First-principles data

formula	space group	system	functional	net magnetic moment [μB/atom]
SnZnRhIr	-	(110) film, approx. thickness 9 Å, Co instead of the outermost Ir	HSE06	0.16
AlCo$_3$Sc$_2$(10$\bar{1}$0) slab	P6$_3$/mmc, hexagonal	slab thickness = 4.3 Å	HSE06	0.58
Ni$_3$Co$_3$W$_2$(10$\bar{1}$0) slab	R32, rhombohedral	slab thickness = 5.8 Å	r2SCAN+rVV10	0.64
Pt4NiCu5	-	(100) film, about 13 Å thick (on the ordered crystal's own axes)	MS-B86bl	0.16
ZnVO3	P-1	(001) surface, 10.0 Å film	MS1	0.20
Cu$_2$Rh$_5$Mn(1 0 0) slab	I4/mmm, tetragonal	slab thickness = 9.4 Å	PBEsol	0.28
Mn$_2$ScYCSi$_2$(0 1 0) slab	Cm, monoclinic	slab thickness = 5.5 Å	HSE06	1.01
NiCo$_2$Ta(1 0 0) slab	I$\bar{4}$m2, tetragonal	slab thickness = 9.0 Å	LDA	0.28
ZnCoY$_2$(1 1 0) slab	P4/mmm, tetragonal	slab thickness = 7.2 Å	HSE06	0.21
Ni$_5$Pd$_4$	I4/mmm, tetragonal	-	SOGGA	0.54
EuRu2As2	-	(101) film, about 8 Å thick, with P for the outermost As	HSE06	1.51
AlFe$_3$Y$_2$(10$\bar{1}$0) slab	P6$_3$/mmc, hexagonal	slab thickness = 13.4 Å	HSE06	1.24